Computed values

Formula; Space group; Method; Energy at which optical absorption first reaches 10 per micrometre [eV]; 589 nm reflectivity [%]; Refractive index at a wavelength of 589 nm; Extinction coefficient at 589 nm; Refractive index at a wavelength of 193 nm; Extinction coefficient at 193 nm
LaScAl₂O₆; #164; evGW0@r²SCAN; 6.628; 8.881; 1.849; 0.000; 2.285; 0.039